Simulation summary

Q: What does CCSD(T)//PBE0-D3(BJ) give for the gas-phase reaction PMe3 + NH3 → PMe2(NH2) + CH4 (remark: not checked against measurements)?
A: The heat of reaction at 298 K (ΔH, negative if exothermic) is -20.0 kJ/mol.

Task: estimate the PBE0-D3(BJ)//ωB97X-D3(BJ) result for the exchange reaction SiHCl3(g) + BH3(g) → SiH2Cl2(g) + BH2Cl(g) (remark: not checked against measurements).
Answer: heat of reaction ΔH at 298 K -8.4 kJ/mol

Task: estimate the ωB97M-V//PBE0-D3(BJ) result for the gas-phase reaction Al(NMe2)3 + H2O → Al(NMe2)2(OH) + HNMe2 (remark: not checked against measurements).
Answer: heat of reaction at 298 K (ΔH, negative if exothermic) -48.1 kJ/mol, Gibbs free energy of reaction at 298 K and 1 bar -61 kJ/mol, Gibbs free energy of reaction at 500 K and 1 bar -70 kJ/mol and Gibbs free energy of reaction at 700 K and 1 bar -79 kJ/mol

Q: What does PW6B95-D3(BJ)//ωB97X-D3(BJ) give for the exchange reaction AlF3(g) + Zn(C2H5)2(g) → Al(C2H5)F2(g) + Zn(C2H5)F(g) (remark: not checked against measurements)?
A: The heat of reaction ΔH at 298 K is 46.8 kJ/mol.

Q: What does CCSD(T)//ωB97X-D3(BJ) give for the addition reaction WOF4 + CH3OH → W(CH3O)(OH)F4 in the gas phase (remark: not checked against measurements)?
A: The heat of reaction ΔH at 298 K is -38.5 kJ/mol.

Q: What does ωB97M-V//ωB97X-D3(BJ) give for the gas-phase oxidative addition Ru(CO)3 + H2 → RuH2(CO)3 (remark: this method missed its lab check on transition metals' reaction enthalpies)?
A: The heat of reaction ΔH at 298 K is -135.7 kJ/mol, the ΔrG(100 °C, 1 bar) is -90.3 kJ/mol, the ΔrG(200 °C, 1 bar) is -77.8 kJ/mol, the ΔrG(300 °C, 1 bar) is -65.1 kJ/mol and the ΔrG(400 °C, 1 bar) is -52.4 kJ/mol.

Q: What does r2SCAN-D4//PBE0-D3(BJ) give for the gas-phase reaction InMe2(NHiPr) → InMe2(NH2) + propene (remark: not checked against measurements)?
A: The heat of reaction at 298 K (ΔH, negative if exothermic) is 66.7 kJ/mol.

Task: estimate the RPBE//PBE0-D3(BJ) result for the gas-phase reaction CH3CHO → CH3CO + H (remark: not checked against measurements).
Answer: ΔH_rxn at 298 K 345.2 kJ/mol

Task: estimate the r2SCAN-D4//PBE0-D3(BJ) result for the gas-phase reaction Ti(tBu)(NMe2)3 → TiH(NMe2)3 + Me2C=CH2 (remark: not checked against measurements).
Answer: heat of reaction at 298 K (ΔH, negative if exothermic) 93.3 kJ/mol

Task: estimate the CCSD(T)//ωB97X-D3(BJ) result for the addition reaction MoO2Br2 + SiH4 → Mo(SiH3O)(OH)Br2 in the gas phase (remark: not checked against measurements).
Answer: heat of reaction ΔH at 298 K -43.0 kJ/mol

Task: estimate the ωB97M-V//ωB97X-D3(BJ) result for the gas-phase oxidative addition Rh(C2H4)Cp + CH3CH2I → Rh(C2H4)(C2H5)CpI (remark: this method missed its lab check on transition metals' reaction enthalpies).
Answer: heat of reaction ΔH at 298 K -145.8 kJ/mol, ΔrG(100 °C, 1 bar) -76.7 kJ/mol, ΔrG(200 °C, 1 bar) -57.9 kJ/mol, ΔrG(300 °C, 1 bar) -39.3 kJ/mol and ΔrG(400 °C, 1 bar) -20.9 kJ/mol

Q: What does r2SCAN-D4//ωB97X-D3(BJ) give for the gas-phase reaction HfCpCl3 + Si(NH2)(OSiH3)3 → Hf(NH2)CpCl2 + SiCl(OSiH3)3 (second reactant: a molecular model of an amino group on oxide; surface modeled: silicon oxynitride) (remark: not checked against measurements)?
A: The heat of reaction ΔH at 298 K is 53.5 kJ/mol.

Task: estimate the r2SCAN-D4//ωB97X-D3(BJ) result for the gas-phase reaction HfCl4 + cyclo[OSiH2OSiH2OSiH2] → Hf(OSiH2OSiH2OSiH2Cl)Cl3 (second reactant: a molecular model of a siloxane ring of three Si; surface modeled: silica) (remark: not checked against measurements; the new group bends back onto the metal, which a surface may not allow).
Answer: heat of reaction ΔH at 298 K -24.9 kJ/mol

Q: What does ωB97M-V//PBE0-D3(BJ) give for the gas-phase reaction InH2(OSiMe3) → InH + SiMe3(OH) (remark: not checked against measurements)?
A: The heat of reaction at 298 K (ΔH, negative if exothermic) is 60.1 kJ/mol, the Gibbs free energy of reaction at 298 K and 1 bar is 19 kJ/mol, the Gibbs free energy of reaction at 500 K and 1 bar is -10 kJ/mol and the Gibbs free energy of reaction at 700 K and 1 bar is -40 kJ/mol.

Q: What does CCSD(T)//PBE0-D3(BJ) give for the gas-phase reaction RuCpEt(CO)2 + H2 → RuCpH(CO)2 + C2H6 (remark: not checked against measurements)?
A: The heat of reaction at 298 K (ΔH, negative if exothermic) is -75.0 kJ/mol.

Q: What does r2SCAN-D4//ωB97X-D3(BJ) give for the protolytic cleavage of a ligand from MoF6 by (CH3)2NNH2 yielding Mo(CH3N(CH3)NH)F5 and HF in the gas phase (remark: the same calculation in ωB97M-V missed its lab check on transition metals' reaction enthalpies)?
A: The heat of reaction ΔH at 298 K is -38.7 kJ/mol.